* Cu in Fm-3m, Mn-Si pair (Mn on Cu's site and Si on Cu's site), 108-site supercell, 3.59 Å apart, on lattice sites 3.57 Å apart, sharing 4 host neighbours: DFT (r2SCAN) magnetic moment of Mn 3.94 μB, magnetic moment of Si 0.00 μB
* Ta2AlC in No. 194, Mn_i migration: PBEsol on r2SCAN geometries magnetic moment of Mn (in the lowest state) 1.47 μB